SrMgGe4 (P6/mmm) was studied in PET-OMat-S (machine-learned potential), where its K0 equals 44 GPa.

Within DFT-r2SCAN, Bi2AsTe (R-3m) is found to have a heat of formation of 0.0 eV/atom.

Within DFT-r2SCAN, Cu8Ti3 (No. 12) is found to have a magnetic moment per atom of 0.1 μB/atom.

CrSO4 (C2/c) was studied in DFT-HSE06, where its calculated bandgap energy equals 4.9 eV.